First-principles data

orthorhombic PbTeS3 in Pnma
functional: r²SCAN+rVV10
volume: 24.6 A^3/atom